Calculated properties

When Ba2CoSi2O7 (110) (C2/c) (outermost layer O, subsurface O and Si, from the bulk band edges) is calculated with HSE06, the electron affinity χ is 1.1 eV. When O vacancy in Ba2TiO4 (P21/c) (site 4e at 0.33 0.24 0.81) is calculated with r²SCAN with HSE06 band edges (remark: further charges may be stable), the FWHM at room temperature of the luminescence from hole capture by a centre of charge +1 is 0.78 eV. When RhBi3 (100) (Pnma) (outermost layer Bi, subsurface RhBi) is calculated with r²SCAN+rVV10, the surface energy γ is 0.6 J/m². We ran r²SCAN+rVV10 on La2InBi5 (110) (Cmmm) (outermost layer half a layer of Bi, subsurface La) and found that its mean in-plane tensile surface stress is 1.0 N/m. We ran r2SCAN on Ca4ZrN4 (2-21) (P-1) (outermost layer Ca4ZrN4, subsurface Ca4ZrN4, from the bulk band edges) and found that its electron affinity χ is 1.1 eV. We ran DD-RSH-CAM on an oxygen monovacancy in YSc3O6 (Ia-3) (remark: further charges may be stable) and found that its FWHM at room temperature of the luminescence from hole capture by a centre of charge +1 is 0.70 eV. When a native vanadium interstitial in shcherbinaite (V2O5) (at the chemical potential limit most favorable to the defect) is calculated with r²SCAN+rVV10 with HSE06 band edges (remark: further charges may be stable), the defect formation energy with EF halfway between the VBM and CBM is -0.42 eV. When the (100) surface of La2CuAl7 (P4mm) (ending in LaCuAl3 over LaAl4) is calculated with r2SCAN, the work function is 4.0 eV. We ran HSE06 on Na6Be8O11 (100) (P-1) (outermost layer 2 Be, subsurface Be, from the bulk band edges) and found that its electron affinity χ is 0.6 eV. When a carbon dopant on a nitrogen site in wurtzite GaN is calculated with HSE06, the spectral width of the emission at room temperature (e⁻ capture, initial q = 0) is 0.49 eV. We ran r²SCAN with HSE06 band edges on Ir on Y's site in Y3IrO6 (R-3) and found that its FWHM at room temperature of the luminescence from hole capture by a centre of charge -2 is 0.45 eV. When the (11-20) surface of Cu3MgFe2O8 (R-3m) (ending in half a plane of Cu2O4 over CuMgFe2O4) is calculated with r2SCAN, the vertical relaxation of surface copper (negative towards the centre of the slab) is -0.47 Å. When C4H2O4Pb (P2_1/c) is calculated with HSE06, the theoretical Eg (monolayer) is 4.63 eV. When the (100) surface of Ba2MgTeO6 (Fm-3m) (ending in MgTeO4 over O, from the bulk band edges) is calculated with HSE06, the ionisation energy is 7.1 eV. We ran r2SCAN on Zr migration by the interstitial mechanism in SiC (4H, charge 0, unpaired electrons: 2) (remark: If the spin changes on the way, to 0 unpaired electrons, the barrier in r2SCAN could be as low as 1.45 eV; If the spin changes on the way, to 0 unpaired electrons, the barrier in HSE06 could be as low as 1.50 eV; this method missed its lab check) and found that its diffusion barrier in the (0 0 1) plane is 1.93 eV. We ran r²SCAN+rVV10 on a random alloy of Hf0.114Zr0.886S2 (P-3m1) and found that its enthalpy of mixing is 0.2 meV per atom, its interaction parameter Ω is 0.007 eV per shared site, its volumetric mass density is 4.02 g/cm^3 and its excess volume relative to Vegard's law is 0.0 %. We ran r²SCAN+rVV10 with HSE06 band edges on O on Br's site in CuHgSeBr (Pmma) (site 2e at 0.25 0 0.49, in equilibrium with the phases into which the crystal would decompose) (remark: further charges may be stable) and found that its defect formation energy with EF halfway between the VBM and CBM is 1.30 eV. When LaOs2B2 (010) (Fddd) (outermost layer B, subsurface LaOs2) is calculated with r2SCAN, the mean in-plane tensile surface stress is 3.5 N/m. When a zirconium dopant on an actinium site in CaAcAgTe3 (P2_1/m) (at the chemical potential limit most favorable to the defect) is calculated with r²SCAN+rVV10 with HSE06 band edges, the defect formation energy with EF halfway between the VBM and CBM is 1.46 eV. When a bismuth monovacancy in Bi4SnTe7 (P-3m1) (Wyckoff position 2d (1/3, 2/3, 0.16), most favorable growth conditions for the defect) is calculated with r²SCAN+rVV10 with HSE06 band edges, the defect formation energy with EF halfway between the VBM and CBM is 0.28 eV. When a random alloy of Ge0.938V0.062S (Pnma) is calculated with r²SCAN+rVV10, the ΔHf is -0.3 eV per atom. We ran r²SCAN with HSE06 band edges on N on O's site in K2ZrSi3O9 (P63/m) (site 6h at 0.48 0.39 0.25, in the growth that favours it most) (remark: further charges may be stable) and found that its defect formation energy with EF halfway between the VBM and CBM is 1.62 eV. When a silicon dopant on a nitrogen site in Sr2CrN3 (P-1) (2i site at (0.31, 0.92, 0.49)) is calculated with r²SCAN with HSE06 band edges, the unpaired-electron count n_unp at a net charge of +1 is 0.00, the unpaired-electron count n_unp at a net charge of 0 is 1 and the unpaired-electron count n_unp at a net charge of -1 is 0.00. We ran r²SCAN with HSE06 band edges on N on O's site in PoO2 (Fm-3m) (in the growth that favours it most) and found that its formation energy E_f of the defect with charge +3 for a Fermi level at the top of the valence band is -0.29 eV, its formation energy E_f of the defect with charge +2 for a Fermi level at the top of the valence band is 0.90 eV, its formation energy E_f of the defect with charge 0 for a Fermi level at the top of the valence band is 3.87 eV and its formation energy E_f of the defect with charge -1 for a Fermi level at the top of the valence band is 4.55 eV.